First-principles data

Calculations on a Ta atom (bonded to 5 Cl, and to N of the surface) of intact adsorbed TaCl5 on pristine (0001) facet of β-phase Si3N4 (at a coverage of 0.67/nm²) with r2SCAN ΔSCF on r2SCAN+rVV10 geometries (remark: not checked against measurements; the surface is metastable, as it has a lower form; partly dissociated, with a bond stretched by over 18%; less sure, as electrons probably drifted into a level that the hole pulls down; less sure for a transition metal in a compound) yield a core-level Ta 4f7/2 binding-energy shift (relative to Ta bonded to 5 Cl in gaseous TaCl5) of -1.58 eV and a final-state (screening) part of the Ta 4f7/2 shift (relative to Ta bonded to 5 Cl in gaseous TaCl5) of -2.11 eV.

Calculations on a Ge atom (bonded to 1 O at 1.79 Å and 3 Ge at 2.47 to 2.51 Å; 1.5 Å from the defect's centre; 0.9 Å into the amorphous GeO2 from the interface) at an O vacancy (charge 0; 1.5 Å into the amorphous GeO2 from the interface) in a stack of GeO2 on Ge(001) with HSE06 ΔSCF (remark: atoms' shifts narrowly missed their lab check; one small model of the interface) yield a core-level Ge 2p binding-energy shift (relative to the same atom without the defect) of -0.15 eV.

With PBEsol, we obtain for ruthenium monosilicide (Pm-3m) (uniaxial tension along [100] superimposed on a constant hydrostatic pressure of 8 GPa, other stress components relaxed, stress and strain relative to the hydrostatic state) a true tensile stress (at 1% tensile strain) of 4.90 GPa, a true tensile stress (at 2.5% tensile strain) of 11.7 GPa, a true tensile stress (at 5% tensile strain) of 21.7 GPa, a true tensile stress (at 7.5% tensile strain) of 28.0 GPa and a true tensile stress (at 8.8% tensile strain) of 29.6 GPa.

Calculations on a Mn interstitial in diamond-cubic germanium (Fd-3m) (at the measured lattice, charge +1, spin 2, about C3v symmetry, nucleus: Ge with 4 Ge at 2.43 to 2.44 Å, 5.02 Å from the atom with the most spin, mean of 3 alike) with PBEsol on HSE06 geometries yield a net spin on the atom (in its Voronoi cell) of 0.019 electrons.

With PBEsol, we obtain for the band of the symmetric Mo-N stretch of N bonded to C and three Mo (mixed with the motion of the slab's own bonds; one mode per cell) at the reacting site after the step NMe2* → NMe* + CH3* (earlier: NMe2 is adsorbed alone) on bare Mo(110) (1.1 nm² cell) (remark: such values missed their lab check in r2SCAN+rVV10; the product may have lower forms) a harmonic wavenumber of 411 cm-1.

With LAK with a full core hole on r2SCAN geometries, we obtain for an O atom (neighbours Ga at 1.88 Å (which has 4 O), Ga at 2.02 Å (5 O), In at 2.28 Å (6 O), In at 2.49 Å (6 O)) in amorphous In-Ga-Zn oxide (In:Ga:Zn = 3:2:1) (defect-free, quenched sample 3, 1 eV broadening, energy scale calibrated to ZnO's measured peak) (remark: not checked against measurements; a learned potential made the glass) a peak cross-section of the O K-edge absorption (1st of 2 peaks) of 1.32 Mb and a peak cross-section of the O K-edge absorption (2nd of 2 peaks) of 0.59 Mb.

Calculations on Th diffusion along the coincidence interface of Ir(111) with Al-terminated α-Al2O3(0001) (matched at 3:1 surface cells, rotated by 30°, Al2O3 strained by -1.1% and -1.1%) with PBEsol (remark: the same calculation in r2SCAN missed its lab check; an idealized interface; the cell's two interfaces act on each other across the thin layer) yield an energy of the substitutional Th above the most stable state of Th there of 0.67 eV and an energy of the pair of substitutional Th and a vacancy on Ir sites above the most stable state of Th there of 0.00 eV.

With ωB97M-V/SMD//B3LYP-D4, we obtain for the second transition structure along the aqueous pathway for H3O⁺-assisted Si–N scission by H3PO4 in SiCN modeled as a Si(CH3)(OH)2-NHSiH3 cluster (3 further explicit waters, etchant at 1 mol/L, its parts already together, associative path; at this point: Si-N breaks) a Si-N Wiberg bond order (bond to the leaving group) of 0.13, an intrinsic atomic orbital charge on the central Si of 1.80 e and an intrinsic atomic orbital charge on the leaving N of -1.00 e.

Calculations on a Pt interstitial in luzonite Ga3AlAs4 (P-43m) (ordered alloy) with DD-RSH-CAM yield a distance from the Pt atom to its nearest neighbour, As (charge +1) of 2.47 Å and a distance from the Pt atom to its nearest neighbour, Ga (charge 0) of 2.47 Å.

Calculations on surface decomposition of AlF2* to AlF* + F* on the Al termination of Ni2Al3(10-11) with optB88-vdW//rev-vdW-DF2 (remark: this method puts whole depositions too far uphill) yield a reaction energy (each species adsorbed separately) of -0.23 eV.

With r2SCAN, we obtain for substitutional Bi on the Sn site in rutile stannic oxide (P4_2/mnm) (N↑ − N↓ equivalent to 1 μB at q = 0 and 0 μB at q = -1) (remark: such barriers missed their lab check, and real ones can be far lower) a classical capture barrier from the configuration-coordinate curves (electron capture at charge 0) of 0.13 eV, a Marcus capture barrier (electron capture at charge 0) of 0.13 eV, a classical capture barrier from the configuration-coordinate curves (hole capture at charge -1) of 0.42 eV and a Marcus capture barrier (hole capture at charge -1) of 0.49 eV.

With rev-vdW-DF2, we obtain for single Pd adatom on a freestanding 1T-HfSe2 monolayer a most stable charge with Fermi level in mid gap of 0.00 e.

With r2SCAN, we obtain for Mg-doped GaSb (F-43m, 5.5×10²⁰ cm⁻³, 3.12% of Ga sites substituted) (periodic dopant array, charge state q = 0, cell fixed to the undoped r2SCAN+rVV10 lattice, no SOC) (remark: the same calculation in HSE06 missed its lab check) a rise of the absorption edge of 0.499 eV, an optical effective mass of the holes of 0.332 m_e and a unscreened plasma energy of 1.51 eV.

Calculations on a pair made of a H interstitial and substitutional W on the Hf site in monoclinic hafnia (P2_1/c) (charge +1, spin 1, about C1 symmetry, nucleus: O with 1 W at 2.12 Å and 3 Hf at 2.15 to 2.27 Å, 2.12 Å from the atom with the most spin) with r2SCAN on HSE06 geometries (remark: in a test radical the isotropic part was over 25% off the all-electron value) yield an isotropic ¹⁷O hyperfine coupling a of -3.85 MHz and an axial ¹⁷O hyperfine coupling b (A∥ = a + 2b) of -2.70 MHz.

With transition-state theory on RPBE with PBEsol's prefactor, we obtain for one Ti adatom at the A step of Hf(0001), the step with a square microfacet (remark: the same calculation in r2SCAN+rVV10 missed its lab check on barriers; the slab's magnetism may be an artefact) a rate per path of descending the step by a hop (25 °C) of 8.3e-11 s⁻¹, a rate per path of descending the step by a hop (100 °C) of 2.5e-06 s⁻¹, a rate per path of descending the step by a hop (250 °C) of 0.33 s⁻¹ and a rate per path of descending the step by a hop (400 °C) of 230 s⁻¹.

With r2SCAN on HSE06 geometries, we obtain for Be on Ga's site next to Ca on Ga's site in β-Ga2O3 (C2/m) (charge -1, spin 1/2, on the Ga site with 4 O at a mean 1.84 Å and the Ga site with 6 O at a mean 2.00 Å, about C1 symmetry, nucleus: Ga with 4 O at 1.84 to 1.87 Å, 2.92 Å from the atom with the most spin) a quadrupole coupling eQVzz/h of ⁶⁹Ga of 20.7 MHz and a net spin on the atom (in its Voronoi cell) of -0.002 electrons.

With r2SCAN+rVV10//rev-vdW-DF2, we obtain for the cleavage of AlH2Cl* into AlH2* and Cl* on the Al/Cu-terminated (101) surface of θ-phase CuAl2 (remark: the same calculation in rev-vdW-DF2 missed its lab check) an activation barrier from the adsorbed reactant of 0.15 eV and an energy of the transition state relative to the gas-phase reactant of -1.58 eV.

With optB88-vdW//rev-vdW-DF2, we obtain for the surface reaction CH3OH_ads → CH2OH_ads + H_ads on Ir(211) with 1.8 × 10¹⁴ cm⁻² of preadsorbed CH2CHCH2 (in-plane cell area 1.09 nm²) (remark: the same calculation in rev-vdW-DF2 missed its lab check on clean surfaces' barriers; any barrier to entering the layer is left out) an energy of the transition state relative to the gas-phase reactant of -0.18 eV.

With r2SCAN+rVV10, we obtain for the reaction Zr-O + NH3 → Zr-NH2 + H-O of one molecule with one Zr-O bond in glassy ZrSiO4 (search over bonds of this kind, lowest result) (remark: barely checked against measurements; a learned potential made the glass; probably about 0.2 eV too low, to judge by coupled cluster on molecules; the search is unsure in glasses with a metal; the attacked bond doesn't fully break) a transition-state energy (relative to the free gas and the empty glass) of 0.02 eV.

With HISS, we obtain for substitutional Ir on the Ga site in zinc-blende gallium(III) arsenide (F-43m) (N↑ − N↓ equivalent to 2 μB at q = 0 and 3 μB at q = -1) (remark: the spin is unsure; this method missed its lab check) a transition level above valence band (0/-1) of 0.88 eV and a transition level below conduction band (0/-1) of 0.84 eV.

Calculations on In-doped GaSb (F-43m, 5.5×10²⁰ cm⁻³, 3.12% of Ga sites substituted) (periodic dopant array, charge state q = 0, cell fixed to the undoped r2SCAN+rVV10 lattice, no SOC) with TASK on r2SCAN geometries (remark: not checked against measurements) yield a band velocity relative to the undoped band's (corrected for the array's band folding, conduction band, at the level that one electron per dopant would reach) of 1, a spectral weight kept by the unfolded band (conduction band, at the level that one electron per dopant would reach) of 98 %, a share of the band on In (conduction band, at the level that one electron per dopant would reach) of 0.7 % and a share of the band on the replaced atom before doping (conduction band, at the level that one electron per dopant would reach) of 1.5 %.

With HSE06, we obtain for substitutional Ir on the Zr site in monoclinic zirconium dioxide (charge -2, spin 1/2, about C1 symmetry, nucleus: Ir with 4 O at 1.93 to 2.07 Å and 1 Zr at 2.83 Å, part of the defect and with the most spin) (remark: transition-metal guests' couplings missed their lab check; this charge is never the stable one; the orbital term is left out, and may be large; the isotropic part lacks core polarization; in a test radical the isotropic part was over 25% off the all-electron value) an axial ¹⁹³Ir hyperfine coupling b (A∥ = a + 2b) of -22.2 MHz.

Calculations on the etch step CCl4(g) → CCl3 (on 2 Rh) + Cl (on 3 Rh), where the CCl3 is held only through its Cl, with no bond from its C to the surface (CCl4 breaking its C-Cl bond) on bare Rh(111) (0.99 nm² cell) with rev-vdW-DF2//r2SCAN+rVV10 (remark: not checked against measurements; its electronic state is in doubt; r2SCAN+rVV10's magnetism here may be an artefact) yield an adsorption energy before reaction (negative if bound) of -0.95 eV.

With r2SCAN+rVV10, we obtain for one Ne atom in amorphous HfAl2O5 (at one cell's lowest site, centred 2.43 Å from the nearest atom of the undisturbed glass, closest contact Ne to O 2.54 Å) (remark: not checked against measurements; a learned potential made the glass) a solution energy (from the free gas, negative if bound) of 0.18 eV and a zero-point correction to the solution energy of 0.03 eV.